Calculated properties

Within revTPSS, Sc2Ge2Te5 [P-3m1, No. 164] (remark: doubtful: it includes the strain energy of another functional's geometry) is found to have a heat of formation of -0.73 eV/atom.
Within LDA, TaN (tantalum nitride) [P-62m, No. 189] (remark: doubtful: it includes the strain energy of another functional's geometry) is found to have a heat of formation of -1.55 eV/atom. As measured, TaN (hexagonal) has a formation enthalpy of -251 kJ/mol (298 K).